According to PBEsol on rescaled r2SCAN geometries, brittle cleavage along a (111) sheet of Te solutes occupying Al lattice sites in cubic Al (space group Fm-3m) (3.63 Te per nm² or 1 per 4 primitive cells of the plane, neutral cell, cut between atomic planes 2.30 Å apart) (remark: the same calculation in r2SCAN missed its lab check; the guests' form in the crystal is probably only metastable) has an E_seg per Te atom (bulk → relaxed cleavage surface, negative values weaken cohesion) of -1.90 eV and a relative change in relaxed W_sep vs. the pure crystal of -55.6 %.